Simulation summary

formula; space group; case; method; enthalpy of formation [eV per atom]; experiment
Be3Al2C3 (beryllium aluminum carbide); P63/mmc; -; r2SCAN; -0.2; -
NaV3Se4 (sodium vanadium selenide); C2/m; -; r2SCAN; -1.1; -
CsKAu2 intermetallic; Fm-3m; -; r²SCAN+rVV10; -0.2; -
PbCuF7 (lead copper fluoride); Imma; -; PBE; -1.6; -
SrZn(CO3)2; R-3; -; r2SCAN; -2.0; -
CuI; P4/nmm; -; r²SCAN+D3; -0.1; CuI (marshite, F-43m): formation enthalpy -67.8 kJ/mol (298 K)
Li2RuH8 (lithium ruthenium hydride); Cm; -; r²SCAN+rVV10; -0.2; -
Ti2Ni4Al3 intermetallic; R-3m; -; PBE; -0.6; -
CoNiAl2 intermetallic; P4/mmm; -; r2SCAN; -0.6; -
RbRh2As2 (rubidium rhodium arsenide); I4/mmm; -; r²SCAN+rVV10; -0.7; -
CoO(OH); Pmn21; non-spin-polarized; r²SCAN+U; -1.2; -
CaMgSi; Pnma; -; PBE; -0.4; -
SnSe (tin selenide); Pm-3m; -; HSEsol; -0.2; SnSe (Pnma): formation enthalpy -91 kJ/mol
CuIn3As2Se2; Pm; -; r²SCAN+rVV10; -0.4; -
CrMoCl6 (chromium molybdenum chloride); Fdd2; -; HSE06+D3; -1.4; -
ThRu2Si2 (thorium ruthenium silicide); I4/mmm; -; PBE; -0.9; -